Calculated properties

compound & space group & case & functional & remark & result \\
\hline
MgZn7Se8 & F-43m & Mo on Mg's site, an ordered alloy, with the pure elements as reservoirs & HSE06 & a hybrid suits this metal reservoir poorly; not checked against measurements & equilibrium charge state for a mid-gap Fermi level 1 e; formation energy at the VBM for charge state +2 1.73 eV; formation energy at the VBM for charge state +1 2.68 eV \\
AlN (aluminum nitride) & - & nearest-neighbor S_N–Zr_Al pair, charge 0, spin 1, about C3v symmetry, nucleus: Zr with 4 N at 2.12 to 2.46 Å and 1 S at 2.43 Å, part of the defect and with the most spin & DD-PBE0 on HSE06 geometries & hardly checked against measurements for such a metal; the orbital term is left out, and may be large; the isotropic part lacks core polarization & ⁹¹Zr anisotropic hyperfine coupling constant b (A∥ = a + 2b) -7.56 MHz \\
Ti-doped rock-salt MgO (1 Ti replacing Mg, 1 Mg vacancy, 16 formula units) & - & lowest arrangement found, stress-free, space group I4/mmm, pseudocubic axes a ≤ b ≤ c, single domain at 0 K and fixed strain & LDA & the same calculation in r2SCAN+rVV10 missed its lab check; r2SCAN+rVV10 misses the rise in permittivity seen in real (Be,Mg)O films & mean static dielectric constant ε_0 12.1; static ε_r (E ∥ a) 12.9; static ε_r along b 12.9; static dielectric tensor component ε_cc 10.5 \\
fluorinated monoclinic HfO2(-111), with 18.3 F per nm² & - & surface F atom (bonded to 2 Hf; 0.3 Å below the adsorbate-free surface's top heavy atom; one of 2 alike) beside intact adsorbed AlCl3, coverage 0.76 per nm² & PBEsol ΔSCF on r2SCAN+rVV10 geometries & its lab check passed, but had no case like this; the surface is metastable, as it has a lower form; a bond of the surface opens & BE(F 1s) relative to E_vac of the surface prior to adsorption (single-line experimental calibration) 692.17 eV \\
clean GaP(110) surface & - & etch step *GaCl2 + HCl(g) → *GaCl2-Cl + H (on 1 P), where Cl is shared with Ga (HCl splitting its H-Cl bond; once the site has reacted with 2 HCl), 1.25 nm² cell & RPBE//r2SCAN+rVV10 & not checked against measurements & reactant adsorption energy before reaction (negative means binding) -0.10 eV; reaction energy relative to the separated reactants -0.37 eV \\
ClO⁻ oxidation of the germanium–hydrogen bond of GeH2(GeH3)-H, a cluster representing germanium, in aqueous medium & - & 3 further explicit waters, etchant at 1 mol/L, one-step oxidation & PBE0-D3(BJ)/SMD//B3LYP-D4 & this method missed its lab check; B3LYP-D4 and ωB97M-V disagree, so the saddle may be misplaced; only the oxidant's O transfer was searched, and its Cl transfer may be much faster; ωB97M-V's barriers for Ge and SiGe are far above those from measured etch rates & free energy of activation ΔG_act (25 °C, max. rise from reactants or any prior minimum) 105.7 kJ mol⁻¹; log10(k_Eyring/s⁻¹) per bond at 25 °C with 1 mol/L etchant -5.7 \\
gaseous ZnH(OtBu) & - & name: (tert-butoxo)hydridozinc & binary-encounter-Bethe (BEB) theory on Hartree-Fock orbitals with an ωB97M-V threshold & this method missed its lab check & total electron ionization (EI) cross-section maximum 15.1 Å² \\
S_O near the interface of monolayer MoS2 capped with amorphous HfO2 & - & 0.9 Å into the amorphous HfO2 from interface 2, at a site bonded to 3 Hf & HISS & one site in one model; one charge is only metastable; includes a wider rearrangement of the stack; not converged with the cell's size; an unsure charge correction; the same calculation in HSE06 missed its lab check & (+6/+4) charge transition level above the VBM of monolayer MoS2 2.33 eV \\
cubic C (carbon) & Fd-3m, No. 227 & nearest-neighbor B_C–Mg_C pair, charge -1, C3v symmetry & RPBE at r2SCAN's lattice & - & mean B–C distance (defect B to 3 C neighbours) 1.515 angstrom \\
reaction SiH3CH3* → CH3* + SiH3* on Si-terminated tetragonal MoSi2(112) precovered with 16.9 F per nm² & - & 1.24 nm² cell & rev-vdW-DF2 & this method missed its lab check on clean surfaces' barriers; the surface itself rearranges; the layer rearranges into a higher form than its reference, and a lower one may exist; the layer has a lower arrangement that the search missed; may include a further rebuilding of the surface & activation barrier for the back reaction starting from separately adsorbed products 2.41 eV \\
reaction SiH2Cl2* → SiHCl2* + H* on Si-terminated CoSi2(111) precovered with 2.7 Me-amd per nm² & - & 1.49 nm² cell, Me-amd: N,N'-dimethylacetamidinate & rev-vdW-DF2 & not checked against measurements; the layer rearranges into a lower form than its reference; the layer has a lower arrangement that the search missed & reaction energy relative to isolated adsorbed species, without coadsorbate interactions -0.65 eV \\
Cu-doped ZnSe (F-43m, 6.25% of Zn sites substituted, 1.4×10²¹ cm⁻³) & - & periodic array of neutral dopants, at the undoped r2SCAN lattice, no spin-orbit coupling & HSE06 on r2SCAN geometries & this method missed its lab check & increase in the optical absorption threshold energy -0.051 eV \\
SiH3OCH3* dissociation to CH3O* and SiH3* on the Si termination of ZrSi2(021) (c < a < b setting) & - & - & harmonic transition-state theory on RPBE//rev-vdW-DF2 & the reactant is unbound in this method, so this means little & log10 k_fwd (s⁻¹) at 200 °C 11.5; log10 k_fwd (s⁻¹) at 300 °C 11.8; log10 k_fwd (s⁻¹) at 400 °C 12.1 \\
AlSb:Zn (F-43m, N_Zn = 2.7×10²⁰ cm⁻³, 1.56% of Al sites) & - & periodic array of neutral dopants, at the undoped r2SCAN+rVV10 lattice, no spin-orbit coupling & TASK on r2SCAN geometries & the same calculation in HSE06 missed its lab check & calculated bandgap shift upon doping, measured between the host-like band edges -0.039 eV \\
initially bare Al(111), then modified (added Cl: 4.8 per nm²) & - & recoil ejection of AlCl from the surface, kick along the outward normal to the group fragment of 1 Al and 1 Cl as a whole, which has 3 Al-Cl bonds to the surface and whose Al lies 2.08 Å below the highest atom, 0.83 nm² cell at 0 K, one trajectory after a recoil of 6.75 eV, the departing fragment being the kicked atoms with any ligands that hung on them, less any that have broken away & r2SCAN molecular dynamics & - & magnetic moment within the departing fragment's atomic spheres at 12.98 fs 0.00 μB; magnetic moment within the departing fragment's atomic spheres at 25.93 fs 0.00 μB; magnetic moment within the departing fragment's atomic spheres at 45.68 fs 0.00 μB; magnetic moment within the departing fragment's atomic spheres at 207.19 fs 0.00 μB; magnetic moment within the departing fragment's atomic spheres at 225.35 fs 0.00 μB; magnetic moment within the departing fragment's atomic spheres at 275.06 fs 0.00 μB \\
tetragonal NbAl3 (niobium trialuminide) & I4/mmm, No. 139 & (101) surface plane, D022 structure, 17.5 Å slab, with a stepped cut in a cell of 5.07 × 7.42 Å at 73°, for the outermost Al atom & r²SCAN & r2SCAN probably overstates the clean faces' magnetism & q_Bader -0.10 e; d_min(Al-Al) 2.666 angstrom; on-site magnetic moment m 0.00 μB \\
hydroxylated MgO(111), with 13.1 bridging OH per nm² & - & band of the symmetric C-H stretch of CH3 bonded to N (one mode per cell) at the reacting site after the step O-H* + Hf(NMe2)4 → O-Hf(NMe2)3* + HNMe2, 0.9 nm² cell & r2SCAN+rVV10 & not checked against measurements; the product may have lower forms & infrared intensity per cell for polarization perpendicular to the surface 41 km/mol \\
BN & F-43m & Ti on B's site, net spin 0 μB at charge +1 and 1 μB at charge 0 & r²SCAN & such values missed their lab check & photoluminescence linewidth at 0 K for recombination of a conduction-band electron with the defect in charge state +1 0.59 eV; emission linewidth at 0 K for hole capture by the 0 charge state 0.57 eV \\
pristine Cu(100) & - & Cl atom (in Cl5Si2; bonded to Si; Cl-Si 2.09 Å; one of 2 alike) of reacted Si2Cl6 (split into Cl5Si2 (on Cu) and Cl (on Cu)), coverage 0.99 per nm² & PBEsol ΔSCF on r2SCAN+rVV10 geometries & not checked against measurements; other products may be lower & Cl 2p3/2 binding energy shift relative to Cl bonded to Si in gas-phase Si2Cl6 (work function of the adsorbate-free surface added) -2.74 eV \\
bare Mo(110) surface & - & band of the wag of NH2 bonded to two Mo (mixed with the twist of NH2 bonded to two Mo; the lower in wavenumber of 2 such; one mode per cell) at the reacting site after the step N2H4 → NH2* + NH2* (N2H4 dissociates at its N-N bond), 1.1 nm² cell & rev-vdW-DF2 & such values missed their lab check in r2SCAN+rVV10; the product may have lower forms & harmonic normal-mode frequency 668 cm^-1 \\
surface obtained from clean α-Al2O3(0001) by exchanging 5.1 O/nm² for 2 Br apiece & - & 1.37 nm² cell & rev-vdW-DF2//r2SCAN+rVV10 & a rebuilt layer, which a real surface needn't reach & vacuum-level shift ΔE_vac from the unmodified surface, with the slab-interior potential as reference 3.51 eV \\
interstitial H in a non-crystalline In-Ga-Zn mixed oxide (In:Ga:Zn = 10:1:1 by moles of metal) & - & 177-atom sample no. 7 & HSE06 & a learned potential made the glass; the activation energy is too high, to judge by measurements & E_m (long-range, from the deepest site), q = +1 1.26 eV \\
HfZrO4 & Pc & Ga on Hf's site next to a vacancy of O, on the O site with 2 Hf + 1 Zr neighbours at a mean 2.11 Å, net spin 0 μB at charge +1 and 1 μB at charge 0, in a metastable form at charge +1 & DD-r2SCAN & one charge is never the lowest (negative U); the host also self-traps holes; such barriers missed their lab check, and real ones can be far lower & hole capture barrier E_b (classical, CCD, initial charge state q = 0) 1.64 eV; Marcus barrier for hole capture in charge state 0 1.77 eV \\
Si3Ge (space group P-4m2) in which N replaces 1.04% of the Si atoms (3.8×10²⁰ cm⁻³) & - & ordered alloy, periodic array of neutral dopants, site beside 4 Si, at the undoped r2SCAN lattice, site symmetry m, no spin-orbit coupling & r²SCAN & not checked against measurements; another form is close in energy, and other methods may prefer it & N contribution to the conduction band minimum 0.0 %; exchange splitting of the conduction band minimum (minority minus majority spin) 0.006 eV \\